DFT results

| Compound | Symmetry | Case | Method | Remark | Defect formation energy [eV] |
|---|---|---|---|---|---|
| cubic Laves phase PbAu2 | - | neutral Pb vacancy defect, in the lead-rich limit, using a cell of 24 atoms | r²SCAN | doubtful | 0.6 |
| orthorhombic CaLiN | No. 62 | neutral Ca vacancy defect, 24-atom host supercell, chemical potentials taken from the elemental phases | WC | doubtful: it includes the strain energy of another functional's geometry | 4.4 |
| monoclinic SiSn | No. 8 | neutral interstitial O, in the silicon-rich limit, using a cell of 30 atoms | MACE-MPA-0 (machine-learned potential) | - | -3.7 |
| rhombohedral Al2Sc3N5 | No. 166 | neutral Al-on-Sc antisite (site 2 of 2), 40-atom host supercell, chemical potentials taken from the elemental phases | PET-OMat-S (machine-learned potential) | - | 1.8 |